Calculated properties

gaseous bis(N,N'-diisopropylacetamidinato)magnesium (Mg(iPr-amd)2), Mg atom (bonded to 4 N), isolated-molecule calculation by r2SCAN+rVV10 → d(Mg–N) 2.05 Å
(0001)-oriented wurtzite Al₀.₆₇Sc₀.₃₃N between shorted (111)-oriented platinum electrodes, 8 cation planes thick, ordered alloy with zigzag chains of the rarer cation, fcc Pt strained to fit the film, abrupt single-domain model, with 1/3 N removed for each outermost cation at its top interface, polarized toward the top interface by LDA on r2SCAN+rVV10 geometries (remark: not checked against measurements; a band edge may be pinned at the Fermi level) → E⊥ in the film (normal to the film plane, negative if opposing P) -7.0 MV/cm
gas-phase dissociative electron attachment e⁻ + AlMe2(OH2) → AlMe2⁻ + H2O by PBE0-D3(BJ)//ωB97X-D3(BJ) (remark: not checked against measurements) → thermochemical threshold at 0 K -0.26 eV
acac transfer from adsorbed Al(acac)I2 to the Al/Co-terminated CoAl(110) surface to leave adsorbed AlI₂, acac: acetylacetonate by RPBE//rev-vdW-DF2 (remark: this method puts whole depositions too far uphill; an adsorbate has partly split; a bond is so stretched that an adsorbate may be little more than its pieces) → ΔEr (each adsorbed species calculated separately) 1.56 eV
clean (110) facet of Mo, Mo(CO)6 adsorbed on a full inhibitor layer of butyl(dimethylamino)dimethylsilane (bound by SiMe2(nBu)(NMe2) → SiC8H20N* + ½ H2; 2.0 per nm²), less one molecule per cell,, cell footprint 1.54 nm² by r2SCAN+rVV10 → minimum O(molecule)–Mo(surface) distance 2.28 Å, height of the precursor's Mo relative to the undisturbed layer's topmost non-H atom 0.7 Å, Bader net charge of the adsorbate -0.26 e
aqueous equilibrium [Hf(OH)2(H2O)6]²⁺ + HSO4⁻ + H⁺ ⇌ [Hf(SO4)(H2O)7]²⁺ + H2O, ligand, in any protonation state: sulfate by ωB97M-V/SMD//B3LYP-D4 with no outer waters and a literature proton hydration energy (remark: not checked against measurements, and ωB97M-V/SMD's mean absolute error on binding constants is 8.1 log units) → log K at 25 °C 2.9, standard Gibbs energy of reaction (ΔrG°) at 25 °C -16.7 kJ mol⁻¹
the aqueous cleavage of the Ga-As bond of Ga(OH)2(H2O)-AsH2 (a cluster model of GaAs) by H3PO4, 6 further explicit waters, etchant at 1 mol/L, a path on which the metal first binds the new group by ωB97M-V/C-PCM//B3LYP-D4 (remark: this method missed its lab check; the change with temperature is unreliable; the metal has fewer neighbors than in many solids, so may react far more easily than its film; the metal may hold too few waters; ωB97M-V's barriers on metals are below measured ones) → base-10 logarithm of the per-bond Eyring rate in s⁻¹ at 80 °C and an etchant concentration of 1 mol L⁻¹ -1.2, base-10 logarithm of the per-bond Eyring rate in s⁻¹ at 160 °C and an etchant concentration of 1 mol L⁻¹ 1.3
gas-phase reaction Cu(hfac)(cod) → Cu(cod) + hfac, cod: 1,5-cyclooctadiene, hfac: hexafluoroacetylacetonate by a collision-limit estimate on ωB97M(2)//PBE0-D3(BJ) with Lindemann falloff (remark: not checked against measurements) → decadic logarithm of the maximum rate coefficient in s⁻¹ at 300 °C in 100 Pa of N₂ -25.4
amorphous Ga-Zn-O with Ga:Zn = 1:2, Zn atom (neighbours O at 1.86 and 1.98 Å; nearest metal Zn at 2.69 Å; 4.74 Å from the defect) with the most spin in its sphere at an O vacancy holding one H (charge 0; as H on metal; the missing O was bonded to 1 Ga and 2 Zn; nearest metals Ga at 1.8 Å, Zn at 1.9 Å, Zn at 2.1 Å, Zn at 3.0 Å and Ga at 3.4 Å) by LAK on r2SCAN geometries (remark: a learned potential made the glass; this form is never the stable one in HSE06) → s contribution to the local spin moment in the PAW sphere 0.126 electrons, p-orbital spin population in the atom's PAW sphere 0.082 electrons, nd↑ − nd↓ in the atom's PAW sphere -0.002 electrons
amorphous SiO2 with 4.1 OH per nm², reaction C5H13O3Si* + H* → C5H14O3Si at a full inhibitor layer of trimethoxy(propyl)silane (bound by Si(nPr)(OMe)3 + H* → SiC5H13O2* + CH4O; 2.8 per nm²), 1.45 nm² cell by r2SCAN+rVV10 (remark: one patch of a glass that a learned potential made; the slab has a lower form) → bond distance of the new O-Si bond in the final state 1.63 Å
reaction Ta(CH3)* + H* → Ta* + CH4* on N-terminated ε-TaN(10-11) by optB88-vdW//rev-vdW-DF2 (remark: this method puts whole depositions too far uphill) → ΔEr (each adsorbed species calculated separately) 1.26 eV
AlB2-type VB2 [P6/mmm], (11-20) top surface, current along [0001], single crystal with fully diffuse surfaces by r2SCAN + a Boltzmann size-effect model (remark: not checked against measurements; its bulk resistivity comes from a calculation that missed its lab check) → 295 K resistivity of a square nanowire, 5 nm × 5 nm cross-section 18.1 μΩ-cm, 295 K resistivity of a square nanowire, 10 nm × 10 nm cross-section 12.1 μΩ-cm, 295 K resistivity of a square nanowire, 20 nm × 20 nm cross-section 9.11 μΩ-cm
gas-phase dissociative ionization e⁻ + Ti(NEt2) → Ti + NEt2⁺ (rearranged) + 2 e⁻ by r2SCAN-D4//ωB97X-D3(BJ) (remark: not checked against measurements; a ground state's spin is unsure) → thermochemical threshold at 0 K 8.74 eV
InGaZnO4 [P2/m], W on In's site next to a vacancy of Zn, with its cations ordered, in its lowest form at each charge by hybrid DFT (HSE06) (remark: not checked against measurements) → (+2/+1) level relative to the valence band maximum 0.42 eV, pressure coefficient of the (+2/+1) charge transition level with respect to the valence band edge -26 meV/GPa, pressure coefficient of EC − ε(+2/+1) 49 meV/GPa
CCHCHCHC(a) → CHCHCHC(a) + C(a) on the rhodium (111) surface by RPBE//rev-vdW-DF2 → intrinsic activation energy of the surface step, from the adsorbed reactant 1.72 eV
CuAu-I ordered In₀.₅Ga₀.₅As, vacant Ga site (Va_Ga), net magnetization 1 μB (q = -2), 0 μB (q = -3) by DD-r2SCAN + one-dimensional multiphonon theory with HSE06 coupling (remark: depends on where the coupling is taken; such values missed their lab check badly, and real capture can be far faster) → electron capture cross section by direct multiphonon emission at room temperature for the defect in charge state -2 2.8e-18 cm²